According to PBEsol, the Bi_2 cluster on H-terminated 4H-SiC(0001) (one H per top-layer Si atom) (most stable cluster geometry obtained, surface reaction not included) (remark: the same calculation in r2SCAN+rVV10 missed its lab check) has a per-atom atomisation energy of the adsorbed cluster into gas-phase atoms, leaving the clean slab of 1.57 eV.

According to PBEsol, Nb_4 on θ-TaN(0001) terminated by 1 ML NH at the next N sites (most stable cluster geometry obtained, surface reaction not included) (remark: the same calculation in r2SCAN+rVV10 missed its lab check; a larger cell may hold a lower, longer shape; rests on an intact structure that is metastable against reacting with the surface; the program warned about an electronic state; an idealized termination) has a per-atom atomisation energy of the adsorbed cluster into gas-phase atoms, leaving the clean slab of 5.79 eV.

According to PBEsol, Sn_3 on W(110)-(2×1)-O (0.5 ML, threefold hollow sites) (most stable cluster geometry obtained, surface reaction not included) (remark: the same calculation in r2SCAN+rVV10 missed its lab check; the program warned about an electronic state) has a per-atom atomisation energy of the adsorbed cluster into gas-phase atoms, leaving the clean slab of 3.72 eV.

At the rev-vdW-DF2 level, a 2-atom Mn cluster on the bare, p(2×2)-reconstructed Si(100) surface with buckled dimers (most stable cluster geometry obtained, surface reaction not included) (remark: the same calculation in r2SCAN+rVV10 missed its lab check) shows a per-atom atomisation energy of the adsorbed cluster into gas-phase atoms, leaving the clean slab of 2.95 eV.